Calculated properties

When Cd<sub>2</sub>TlCl<sub>7</sub> (R-3m) is calculated with HSE06 hybrid DFT, the calculated band gap is 1.6 eV.
We ran VASP (r2SCAN) on GaP containing 1×10¹³ Mg atoms/cm³ and strained by +0.42% (remark: the next with an even envelope) and found that its splitting to the next level is 24.2 meV.